First-principles data

Q: What does DFT-r2SCAN give for LaNiCuSi2 (space group I-4m2)?
A: The density is 6.345 g/cc, the avg. NN distance rNN is 2.539 Å, the lattice parameter a is 4.134 Å, the length of lattice vector c is 9.717 Å and the mean distance d_avg of the 16 nearest atoms from the La site is 3.185 Å.

Task: estimate the DFT-PBEsol result for ordered In0.25Ga0.75P0.5Sb0.5 (space group P3m1).
Answer: enthalpy of formation -0.15 eV atom⁻¹

Task: estimate the GW (G0W0 from r2SCAN) result for KCaI2Br (space group P1) (+3% (001) biaxial strain, out-of-plane dimension fixed).
Answer: theoretical electronic band gap 6.31 eV

Task: estimate the DFT-r2SCAN result for ordered Cs1.5K0.5AgP (space group Pm) (remark: doubtful).
Answer: effective mass of electrons 0.45 m_e

Q: What does PBEsol+DMFT give for FeTiF6 (space group P-1) (remark: not the ground state)?
A: The theoretical electronic band gap is 2.42 eV.

Task: estimate the DFT-HSE06 result for Cr6AlGe (space group Pm-3) (using the Mo6AlGe cell parameters).
Answer: theoretical electronic band gap 0.00 eV

Q: What does PET-OMat-S+D3(BJ) (machine-learned potential) give for YSi2NbO8 (space group I-4)?
A: The modulus of rigidity (Hill average) is 97.57 GPa, the VRH Young's modulus is 254.3 GPa, the elastic modulus C11 is 397.4 GPa, the elastic modulus C12 is 177.4 GPa, the elastic modulus C13 is 136.9 GPa and the elastic modulus C33 is 282.1 GPa.

Q: What does DFT-PBEsol give for Ag2CdSnTe4 (space group I-42m)?
A: The elastic modulus C44 is 19.19 GPa, the ν_VRH is 0.364, the longitudinal sound speed in the polycrystalline material is 3.212 km s⁻¹, the isotropic aggregate VS is 1.487 km s⁻¹ and the elastic-constant Debye temperature TD is 155.8 K.

Task: estimate the SevenNet-l3i5 (machine-learned potential) result for LaSc3 (space group P-6m2) (remark: without LO-TO splitting).
Answer: highest Γ-point phonon frequency 204 cm-1

Task: estimate the DD-PBE0 result for NaMg2InSe4 (space group I-42m).
Answer: theoretical electronic band gap 3.43 eV

Q: What does DFT-HSE06 give for MgZnAl (space group Imma)?
A: The density of states within about 0.2 eV of the Fermi energy is 0.322 states/eV per atom.

Q: What does DFT-r2SCAN give for Al4NP2Sb (space group P-4m2) ((110) in-plane biaxial strain of +1.6%)?
A: The atomic volume is 19.5 Å³ per atom.

Q: What does DFT-r2SCAN give for orthorhombic strontium zirconate (space group Pnma)?
A: The enthalpy of formation is -3.60 eV atom⁻¹.
In the lab, it shows a formation enthalpy of -1767.3 kJ/mol (298 K).

Task: estimate the DFT-r2SCAN result for HfTaNbC2 (space group Imm2) ((001) in-plane biaxial strain of -2%).
Answer: density of states within about 0.2 eV of the Fermi energy 0.272 states/eV per atom, strain energy Es 19.38 meV per atom and average in-plane stress (σxx + σyy)/2 (tensile > 0) -11.64 GPa

Task: estimate the SevenNet-l3i5+D3(BJ) (machine-learned potential) result for xenon (Xe) (space group Pm-3n) (remark: without LO-TO splitting).
Answer: highest Γ-point phonon frequency 74 cm-1

Task: estimate the DFT-PBEsol result for HfNbTi2C4 (space group P2/m).
Answer: atomic volume 10.8 Å³ per atom

Q: What does DFT-r2SCAN give for PbZnHg2S4 (space group I-42m)?
A: The density is 6.391 g/cc, the avg. NN distance rNN is 2.460 Å, the lattice parameter a is 6.118 Å, the length of lattice vector c is 11.13 Å, the Hg–neighbour distance averaged over the 4 closest atoms is 2.580 Å and the Zn–neighbour distance averaged over the 4 closest atoms is 2.336 Å.

Q: What does DFT-HSE06 give for Pb2HgS2Se (space group P1)?
A: The atomic volume is 27.9 Å³ per atom.

Q: What does DFT-PBEsol give for CaScLi2Ga2 (space group P-3m1) (remark: without LO-TO splitting)?
A: The highest Γ-point phonon frequency is 407 cm-1.

Q: What does DFT-PBEsol give for ordered Sc0.5In0.25Al0.25N (space group Cmmm) (remark: without LO-TO splitting)?
A: The highest Γ-point phonon frequency is 654 cm-1.

Task: estimate the HISS+SOC result for Mg2STe (space group R3m) (+1.5% shear strain between [1-100] and [0001]).
Answer: theoretical lowest direct bandgap 2.372 eV

Task: estimate the DFT-r2SCAN result for RhPt2Al4 (space group R-3m).
Answer: density of states within about 0.2 eV of the Fermi energy 0.134 states/eV per atom

Task: estimate the DFT (LDA) result for BaAs2O4 (space group R-3m) (remark: doubtful: it includes the strain energy of another functional's geometry).
Answer: enthalpy of formation -1.71 eV atom⁻¹

Q: What does PET-OMat-S (machine-learned potential) give for Ag4CuAl5 (space group P4/mmm)?
A: The softest optical mode frequency at q = 0 (negative if unstable) is 17.38 cm-1.

Task: estimate the DFT-PBEsol result for BaLaSi2 (space group Cmcm).
Answer: atomic volume 27.8 Å³ per atom

Task: estimate the rVV10 result for ordered SnS1.5Se0.5 (space group P-1) (+1.6% (100) biaxial strain, out-of-plane dimension fixed).
Answer: theoretical lowest direct bandgap 0.505 eV

Q: What does DFT-HSE06 give for BaMn2NAs (space group I4mm)?
A: The density of states within about 0.2 eV of the Fermi energy is 0.207 states/eV per atom and the degree of spin polarisation around EF is 17.03 %.

Task: estimate the PET-MAD-S 1.6+D3(BJ) (machine-learned potential) result for gold(I) cyanide (AuCN) (space group R3m).
Answer: softest optical mode frequency at q = 0 (negative if unstable) 231.7 cm-1

Task: estimate the r2SCAN+rVV10 result for tin monoxide (SnO) (space group Pca2_1).
Answer: softest optical mode frequency at q = 0 (negative if unstable) 80.56 cm-1

Task: estimate the optPBE-vdW result for CuPdSn8 (space group C222).
Answer: enthalpy of formation -0.08 eV atom⁻¹

Task: estimate the LC-ωPBE result for AlBP2 (space group Pmn2_1) (+0.75% uniaxial strain parallel to [100]).
Answer: theoretical lowest direct bandgap 6.026 eV

Q: What does MS0 give for GaAlSb2 (space group R3m) (+2.4% biaxial strain in the (0001) plane) (remark: doubtful: the gap is so narrow that the bands may be crossed or inverted)?
A: The theoretical electronic band gap is 0.05 eV.